Calculated properties

formula	space group	system	method	remark	result
gaseous Hf(NH2)(NMe2)3⁺	-	doublet, cation of: amidotris(dimethylamido)hafnium	ωB97X-D3(BJ)	-	zero-point energy 7.341 eV
AlSb	F-43m	slip by 1/2[1-10] on (110)	PBEsol on r2SCAN geometries	not checked against measurements	unstable stacking fault energy (relaxed only along the normal) 1059 mJ/m²
hydrogen-terminated germanium (110) with one Ge-H bond per top-layer atom	-	etch step (*Ge)(*GeH)2GeH + HF(g) + HF(g) → (*Ge)(*GeH)2GeF + HF(g) + H2(g) (HF replacing H, with a second HF as the proton's relay), 1.36 nm² cell	r2SCAN+rVV10	-	length of the new Ge-F bond in the product 1.78 Å
In-substituted AlN in the rocksalt structure (In cation-site fraction 33.3%)	-	stress-free, one quasi-random Al32In16N48 cell	r2SCAN+rVV10	the same calculation in HSE06 missed its lab check	computed band gap (counting any defect levels) 3.12 eV
gaseous isopropoxodimethylaluminium (AlMe2(OiPr))	-	C atom (bonded to 3 H and C; one of 2 alike), isolated molecule	PBEsol ΔSCF on r2SCAN+rVV10 geometries	its lab check passed, but lacked some of these elements	core-level C 1s binding energy (from the vacuum level, calibrated to one measured line) 290.32 eV; core-level C 1s binding-energy shift (relative to C bonded to 4 H in gaseous CH4) -0.52 eV
w-Zn<sub>0.67</sub>Mg<sub>0.33</sub>O with 8.33% Y and 4.17% compensating vacancies on the cation sublattice	-	stress-free, one quasi-random Zn26Mg16Y4O48 cell	r2SCAN meta-GGA	not checked against measurements	longitudinal sound speed along c at open circuit 6.39 km/s
otherwise H-passivated (111) surface of Si	-	band of the Si-H stretch of SiH bonded to three Si (one mode per cell) at the reacting site after the step GeH4(g) → GeH3* + H* (at two neighbouring top atoms (bare Si and bare Si)), 1.2 nm² cell	DFT (PBEsol)	not checked against measurements; the product may have lower forms; rough, from few k-points	infrared intensity (per cell, summed over both in-plane directions) 100 km/mol
InMe3 adsorbed on bare wurtzite ZnO(10-10)	-	coverage 0.75 per nm², reacted: split into InC2H6 (on O) and CH3 (on Zn), 1 In-C bond opened	ωB97M-V//r2SCAN+rVV10	not checked against measurements; other products may be lower	reactive adsorption energy from the gas (negative if exothermic) -1.99 eV